DFT results

transition-state theory on optB88-vdW//r2SCAN+rVV10 (no better than guessing on published processes) predicts that the initial uptake of HfCl4 after the inhibitor dichlorodimethylsilane (100 Pa; a layer with a one-molecule gap in each cell wherever it stays) on pair of bare W(110) and, as its reference, amorphous SiO2 with 4.1 OH/nm² (p_precursor = 10 Pa) (remark: r2SCAN+rVV10 missed its lab check on sticking probabilities; first steps on ideal surfaces, not a film's selectivity; one patch of a glass that a learned potential made; the slab has a lower form; this approach missed its lab check on selectivity; uptake on W(110) may be too high) has a log10(R_W(110)/R_SiO2) for uptake at 150 °C of 0.0, a log10(R_W(110)/R_SiO2) for uptake at 250 °C of 0.0 and a log10(R_W(110)/R_SiO2) for uptake at 350 °C of 2.0.